Calculated properties

In2AlP2As in Cm by PBEsol -> cell volume per atom 24 Å3/atom
LiLuC in F-43m by SCAN -> calculated bandgap energy 1.1 eV
CsHSe in Ama2 by PBEsol -> ε_s 7
TiMoGe in I4/mmm by PBEsol -> calculated bandgap energy 0.0 eV
SrZn2P2 in P-3m1 by PBEsol+D3(BJ) (remark: doubtful: it includes the strain energy of another functional's geometry) -> formation enthalpy -0.7 eV per atom
CaAl2Te4 in I422 by PBEsol -> harmonic mean of the directional hole effective masses 0.275 m₀, isotropic shear modulus μ (Hill approximation) 16.32 GPa, Hill-averaged Young's modulus 41.61 GPa, C11 38.67 GPa, C12 26.61 GPa
ScCoPdIn in F-43m by r2SCAN+rVV10 -> magnetization M 0.3 μB/atom
BaMgAlSn2 in I-4m2 by HSE06 -> cell volume per atom 28 Å3/atom
Mg2Ga2Se5 in P-3m1, in the unit cell of Mg2Al2Se5 by r2SCAN+D4 -> calculated minimum direct energy gap 0.987 eV
Sc2NiAl8 in P4/mmm by optPBE-vdW -> formation enthalpy -0.5 eV per atom
wurtzite CdS in P63mc, uniaxially strained by +2% along [0001] by PBEsol -> E_strained − E_unstrained 2.051 meV atom⁻¹, uniaxial stress (+ tensile, − compressive) 1.366 GPa
CoAl3 in Cmcm by r2SCAN+rVV10 -> calculated bandgap energy 0.0 eV
As4Se3 in R-3m, at 4.5 GPa by rVV10 -> cell volume per atom 22 Å3/atom
HfMo2O8 in P-3m1, biaxially strained by -1.2% in the (0001) plane by rVV10 (remark: without LO-TO splitting) -> maximum zone-center phonon frequency (no LO-TO splitting) 990 cm^-1
Mg4MnSe2Te3 in Imm2 by r²SCAN (remark: not the ground state) -> magnetization M 0.5 μB/atom
Ag5Pd in P-62m by HSE06 -> calculated bandgap energy 0.0 eV
Au2SiSb in R3m by MACE-MPA-0 (machine-learned potential) -> lowest ω_opt(Γ) (< 0 if imaginary) 38.78 cm^-1
CsTl2InCl6 in R3 by PET-OMat-S (machine-learned potential) -> isotropic shear modulus μ (Hill approximation) 3.74 GPa, Hill-averaged Young's modulus 10.30 GPa, C11 21.10 GPa, C12 15.67 GPa, C13 10.52 GPa, C33 15.11 GPa
LiYAl4 in P-3m1 by PBEsol -> calculated bandgap energy 0.0 eV
Cs2K2AuCl3 in P4/mmm by MACE-MPA-0 (machine-learned potential) -> v_t (polycrystal) 1.277 km/s, Debye temperature (elastic) 124.3 K
NbPd in P4/nmm by PET-OMat-S (machine-learned potential) -> isotropic shear modulus μ (Hill approximation) 43.62 GPa, Hill-averaged Young's modulus 121.1 GPa, C11 212.6 GPa, C12 201.6 GPa, C13 136.9 GPa, C33 247.1 GPa
B4PAs2Sb in Pmm2, biaxially strained by -0.5% in the (100) plane by r²SCAN -> distance from P to its farthest first-shell neighbor 2.025 Å, strain perpendicular to the (100) plane 0.140 %
Zr4CN in Cmmm, +2% equibiaxial strain in (010), other strain components zero by HSE06 -> lowest ω_opt(Γ) (< 0 if imaginary) 78.96 cm^-1
AgNb3O8 in C2/c by EV93 -> calculated bandgap energy 1.8 eV